{"compound": "unsupported 5-cation-layer HfO2 (111) slab cleaved from the centrosymmetric orthorhombic Pbcn phase", "system": "indexed on a 4.9 × 5.7 × 5.2 Å cell, bare", "method": "r2SCAN+rVV10", "remark": "not checked against measurements", "eff. coordination no., cation layer 1 from the surface, avg. of both faces": 4.9, "eff. coordination no., cation layer 2 from the surface, avg. of both faces": 5.9, "eff. coordination no., cation layer 3 from the surface, avg. of both faces": 5.9}
{"compound": "free-standing Hf0.5Zr0.5O2 slab (parent phase: polar orthorhombic Pca21, orientation: (001), cation layers: 7)", "system": "polar axis c, Hf and Zr in alternate planes, bare, faces named by its polarization as cut", "method": "r2SCAN+rVV10", "remark": "not checked against measurements; the film left that phase as it relaxed, and what it became depends on the search", "effective coordination number (ECN) in cation layer 1, counting from the positively polarised face": 4.8, "effective coordination number (ECN) in cation layer 2, counting from the positively polarised face": 5.7, "effective coordination number (ECN) in cation layer 3, counting from the positively polarised face": 5.9, "effective coordination number (ECN) in cation layer 4, counting from the positively polarised face": 6.4, "effective coordination number (ECN) in cation layer 5, counting from the positively polarised face": 6.5, "effective coordination number (ECN) in cation layer 6, counting from the positively polarised face": 6.2}
{"compound": "unsupported (100) nanosheet comprising 6 cationic layers of m-ZrO2 (P21/c)", "system": "in-plane lattice relaxed, with areas as cut, bare", "method": "r2SCAN+rVV10", "remark": "not checked against measurements", "eff. coordination no., cation layer 1 from the surface, avg. of both faces": 5.2, "eff. coordination no., cation layer 2 from the surface, avg. of both faces": 6.7, "eff. coordination no., cation layer 3 from the surface, avg. of both faces": 6.7}
{"compound": "a free-standing (001) film of 6 cation layers cut from θ (C2/m) Al2O3", "system": "indexed on a 11.8 × 2.9 × 5.6 Å cell, 2×1 cell, with 2 × (O replaced by NH) on each face per 34 Å² cell", "method": "r2SCAN+rVV10", "remark": "not checked against measurements", "eff. coordination no., cation layer 1 from the surface, avg. of both faces": 4.4, "eff. coordination no., cation layer 2 from the surface, avg. of both faces": 4.6, "eff. coordination no., cation layer 3 from the surface, avg. of both faces": 4.9}